Within vdW-DF-cx, ZrNbGaC (P3m1) (remark: doubtful: it includes the strain energy of another functional's geometry) is found to have a formation energy of -0.74 eV per atom. ordered Ba0.5Sr0.5AuSF (P4mm, #99) was studied in r2SCAN, where its formation energy equals -2.10 eV per atom. Co2Fe9Pd (P4/mmm, #123) was studied in SevenNet-0 (machine-learned potential), where its formation energy equals -0.09 eV per atom. Within OFR2, IrMoSi (P-62m, #189) is found to have a formation energy of -0.45 eV per atom. Within RPA@PBEsol, AgNi7 (Fm-3m, #225) (remark: doubtful: it includes the strain energy of another functional's geometry) is found to have a formation energy of 0.08 eV per atom. Within HSE06, Ir3V (Pm-3m, #221) is found to have a formation energy of -0.59 eV per atom. Within MACE-MPA-0 (machine-learned potential), C4H4I2CdN2 (C2/c, #15) (remark: doubtful: it includes the strain energy of another functional's geometry) is found to have a formation energy of -0.15 eV per atom. Within PET-OMat-S (machine-learned potential), Fe3Pd (Pmmn) is found to have a formation energy of 0.09 eV per atom. Within HSE06, ScPt2Hg (P4/mmm) (remark: doubtful: it includes the strain energy of another functional's geometry) is found to have a formation energy of -0.83 eV per atom. CsHoSe2 (R-3m, #166) was studied in PET-OMat-S (machine-learned potential), where its formation energy equals -1.72 eV per atom. Within r2SCAN, Cu2HgSSnTe3 (Cm, #8) is found to have a formation energy of -0.23 eV per atom. As3Be4Rb (P4/mmm, #123) was studied in r2SCAN+SOC (remark: doubtful: it includes the strain energy of another functional's geometry), where its formation energy equals -0.36 eV per atom. PtSe4Ta (C2/c, #15) was studied in PET-OMat-S (machine-learned potential) (remark: doubtful: it includes the strain energy of another functional's geometry), where its formation energy equals -0.47 eV per atom. Within optB86b-vdW, Sr2Pd3CuBi4 (P-4m2) (remark: doubtful: it includes the strain energy of another functional's geometry) is found to have a formation energy of -0.51 eV per atom. Within PBEsol, Ga2GeO7Sn (Cm, #8) is found to have a formation energy of -1.77 eV per atom. Within LDA, C6H5FN2 (P-1, #2) is found to have a formation energy of -0.26 eV per atom. Within SOGGA, Bi4Ni3PdZr3 (Pm, #6) is found to have a formation energy of -0.37 eV per atom. Within PBEsol, BiFNbO7Ta (Amm2, #38) is found to have a formation energy of -2.18 eV per atom. RuCo3NiAg3 (P1) (P1 order with 43% unlike pairs) was studied in MACE-MPA-0 (machine-learned potential), where its formation energy equals 0.33 eV per atom. molybdenum disulphide (C2/m, #12) was studied in HSE06 (remark: doubtful: it includes the strain energy of another functional's geometry), where its formation energy equals -0.73 eV per atom. When MoS2 (P63/mmc) is measured, the formation enthalpy is -276.1 kJ/mol (single crystal, 298 K). Within r2SCAN, BaGa2YZn2 (P-3m1, #164) is found to have a formation energy of -0.56 eV per atom. Within r2SCAN, Ge2IrTi2 (P4/mbm, #127) is found to have a formation energy of -0.70 eV per atom. GaIrV6 (Pm-3, #200) was studied in RPA@r2SCAN, where its formation energy equals -0.36 eV per atom. zirconium germanate (I41/amd, #141) was studied in MACE-MPA-0 (machine-learned potential), where its formation energy equals -2.67 eV per atom. Hg2SiTe4 (P1, #1) was studied in r2SCAN (remark: doubtful: it includes the strain energy of another functional's geometry), where its formation energy equals -0.12 eV per atom. STe5Zn6 (P3m1, #156) was studied in PET-MAD-S 1.6 (machine-learned potential), where its formation energy equals -0.62 eV per atom. CeGeNi (P63/mmc, #194) was studied in PBEsol, where its formation energy equals -0.72 eV per atom. In4N2PSb (Cm, #8) was studied in r2SCAN+rVV10, where its formation energy equals 0.22 eV per atom. Within PET-OMat-S (machine-learned potential), Ni7PdPtRu3 (Fmmm, #69) is found to have a formation energy of 0.15 eV per atom. Within PBEsol, ordered Zr0.5Ti0.5Si0.75Ge0.25Te (Pm, #6) is found to have a formation energy of -0.77 eV per atom. Within SevenNet-0 (machine-learned potential), BaO6Ti2Zr (P4/mmm, #123) is found to have a formation energy of -2.82 eV per atom. Within HSE06, GaPdS8W4 (F-43m, #216) is found to have a formation energy of -0.57 eV per atom.